cubic BCa2Pd6 in Fm-3m
functional: DFT-r2SCAN
bulk modulus: 125 GPa

tetragonal Ag3La4Pt in P4/mmm
functional: DFT-r2SCAN
bulk modulus: 62 GPa